GaAl2As3 (Cm) by GGA-PBEsol → volume per atom 23 A^3/atom
VMo2Mn3 (P4/mmm) by SevenNet-l3i5 (machine-learned potential) → volume per atom 13 A^3/atom